Within PBE, F substituting for O (site 3 of 6) in Mg2CdZn3O6 [P3m1] (1 in 18) is found to have a unit-cell edge length a of 3.358 angstrom, a cell parameter along the c axis of 16.21 angstrom, a mean distance between the dopant and its 4 nearest neighbours of 2.227 angstrom and a relative change in mean atomic volume of 1.444 %.